DFT results

Compound  Symmetry  System  Method  Remark  Result
trigonal Y9In3N2  P-3m1  point defect Sn_{In} (site 2 of 2), substitution level 1/6  PBEsol  -  substitution energy -0.47 eV
trigonal In5AlN5As  P3m1  point defect V_{In}^0 (site 4 of 5), 36 atoms per supercell, pure elements as reference  r²SCAN  doubtful: a label or description may not fit the structure that was computed  E_form -0.58 eV
Hf4Se  I-42d  -  r²SCAN  -  lattice parameter a 8.310 Å; unit-cell edge length c 6.130 Å; density 12.44 g/cm3; avg. NN distance r_NN 2.695 Å; minimum distance between any two atoms 2.695 Å
Sc4Sb2PS  P2/m  neutral Sb-on-S antisite, 32-atom cell  HSE06  -  electronic DOS in a window of about ±0.4 eV centered on the Fermi energy 0.232 states/eV per atom
Nb2MoCN2  P3m1  neutral N-on-C antisite, 24-atom cell, from the pure elements  MACE-MPA-0 (machine-learned potential)  -  E_form -1.80 eV
SrAg2Zn  R3m  -  PBEsol  -  elastic constant C13 24.79 GPa; elastic constant C33 53.29 GPa; elastic constant C44 13.93 GPa; ν (Hill average) 0.338; longitudinal wave velocity of the polycrystalline aggregate 3.235 km s⁻¹; polycrystalline transverse sound velocity 1.601 km s⁻¹
monoclinic SnGeSi5C3  Cm  -  GFN1-xTB (tight binding)  doubtful: the gap is so narrow that the bands may be crossed or inverted  calculated bandgap 0.14 eV
tetragonal CaPtAuAl2  P4/nmm  point defect V_{Ca}^0, 30 atoms per supercell  PBEsol  -  electronic DOS in a window of about ±0.4 eV centered on the Fermi energy 0.496 states/eV per atom